clean Ge(3 ML)/Si(001)-(2×1), reaction SiH3CH3(g) → SiH2CH3* + H* (dissociative adsorption) at the two atoms of one dimer (bare Ge and bare Ge), 2.36 nm² cell | r2SCAN+rVV10 | bond distance of the new Si-Ge bond in the product state 2.37 Å | bond distance of the new H-Ge bond in the product state 1.54 Å